DFT results

- NbAg$_2$Cu (P4/mmm): DFT-LDA (remark: doubtful: it includes the strain energy of another functional's geometry) ΔH$_f$ 0.56 eV/atom
- Mg$_4$O$_3$F$_2$ (C2/m): DFT (r2SCAN) ΔH$_f$ -3.18 eV/atom
- HfSe3 (P21/m): r²SCAN+D3(BJ) ΔH$_f$ -1.18 eV/atom
- Zr$_4$SiSn (I422): mBEEF (remark: doubtful: it includes the strain energy of another functional's geometry) ΔH$_f$ -0.61 eV/atom